Computed values

Ca2MgS3 in #164
functional: MS0
harmonic average of the effective mass of holes over crystal directions: 0.586 m₀

YCo3O6 in #12, substitutional iridium on the cobalt site (Ir_Co) (site 1 of 2), substituted fraction x = 1/9
functional: LDA+U
theoretical largest spacing between adjacent energy levels near the Fermi level: 1.239 eV
theoretical energy separation between the highest filled and lowest empty states: 1.239 eV

Ag2PbBr4 in #12, substitutional chlorine on the bromine site (Cl_Br) (2-fold site), substituted fraction x = 1/16
functional: DFT (r2SCAN)
a-axis lattice constant: 12.60 Å
length of lattice vector b: 4.545 Å
unit-cell parameter c: 7.849 Å
average of the 2 shortest interatomic distances from the doping site: 2.577 Å
volume change per atom: -1.034 %

Sr2Pt4NiGe3 in #115, neutral strontium self-interstitial (Sr_i), supercell size: 30 atoms, reference: pure elements
functional: DFT (r2SCAN)
E_form: 1.44 eV

InGa5Se5S in Cm, sheet, 1 layer
functional: r²SCAN+D3(BJ)
energy of cleavage: 0.27 J/m^2

Ag5Cu6Al in #8, neutral interstitial hydrogen atom (H_i), supercell of 36 atoms
functional: DFT (PBEsol)
DOS within ~0.4 eV of EF: 0.272 states/eV per atom

Ba5InSi2 in #140, neutral vacancy on the silicon sublattice (V_Si), supercell size: 32 atoms, reference: pure elements
functional: DFT (PBEsol)
E_form: 1.42 eV

ordered CdTe0.5S0.25Se0.25 in #8
functional: DFT (r2SCAN)
harmonic average of the effective mass of holes over crystal directions: 0.287 m₀
ΔH_mix relative to Cd4S3Se (Cm) and Cd4Te3Se (Cm): 19.76 meV/atom

Ba2TiSnO6 in #123
functional: DFT (r2SCAN)
V/N: 13.5 A^3/atom

ordered Cd0.2Zn0.8Se0.8Te0.2 in #160
functional: Stillinger-Weber (force field)
V/N: 24.8 A^3/atom

Ni2ZrGe2 in #129, substitutional gallium on the germanium site (Ga_Ge) (5-fold site), substituted fraction x = 1/16
functional: DFT (LDA)
DOS within ~0.4 eV of EF: 0.549 states/eV per atom

V3S4 in #176, substitutional tellurium on the sulfur site (Te_S) (4-fold site), substituted fraction x = 1/16
functional: r²SCAN+D3(BJ)-ATM
remark: doubtful: it includes the strain energy of another functional's geometry
substitutional energy: 1.61 eV

MgTeO4 in #216
functional: hybrid DFT (HSE06)
optical transition energy (median): 10.92 eV

Ba2AuO2Cl in #166, substitutional iodine on the chlorine site (I_Cl), substituted fraction x = 1/7
functional: hybrid DFT (HSE06)
remark: doubtful: it includes the strain energy of another functional's geometry
substitutional energy: 1.18 eV

ordered In0.5Al0.5As0.625P0.125Sb0.25 in #1
functional: HISS
theoretical energy gap: 1.17 eV

Mg2Ge in P4/nmm, Pb substituting for Mg (12-fold site), 1 in 16
functional: DFT (PBEsol)
substitutional energy: 1.12 eV

CrIrNi in #11
functional: PET-OMat-S (machine-learned potential)
V/N: 12.3 A^3/atom

VTaNbC3 in #156, neutral tantalum antisite on the niobium site (Ta_Nb) (site 2 of 2), supercell size: 48 atoms, reference: pure elements
functional: r²SCAN+rVV10+SOC
E_form: -0.14 eV

(110) Pb3SnSe4 surface in #123, thickness t = 9.1 Å
functional: DFT (PBEsol)
ionization energy: 4.17 eV

(001) La2GaTe surface in #63, thickness t = 8.7 Å
functional: SevenNet-l3i5 (machine-learned potential)
γ_surf: 0.54 J/m^2

(100) Cs2PbBrI3 surface in #71, thickness t = 8.8 Å
functional: hybrid DFT (HSE06)
theoretical minimum direct energy gap: 2.595 eV

Nb4Pt5Sn5 in #82, neutral niobium antisite on the tin site (Nb_Sn) (4-fold site), supercell of 28 atoms
functional: DD-r²SCANH
theoretical largest spacing between adjacent energy levels near the Fermi level: 0.512 eV
theoretical energy separation between the highest filled and lowest empty states: 0.512 eV
total spin magnetic moment of the cell: 1 μ_B
largest on-site spin moment: 0.395 μ_B

GaTaO4 in #109, substitutional tungsten on the tantalum site (W_Ta), substituted fraction x = 1/8
functional: RS-DDH
theoretical energy separation between the highest filled and lowest empty states: 2.310 eV
total spin magnetic moment of the cell: 1 μ_B

(0001) Au2Bi3 surface in #194, thickness t = 6.7 Å
functional: hybrid DFT (HSE06)
remark: doubtful
DOS within ~0.2 eV of EF: 0.736 states/eV per atom